Calculated properties

We ran optB88-vdW on Si5C3SnGe in Cm (remark: doubtful: it includes the strain energy of another functional's geometry) and found that its alloy formation enthalpy from the Imm2 parent compounds Si5C3Ge2 and Si5C3Sn2 is 17.41 meV per atom.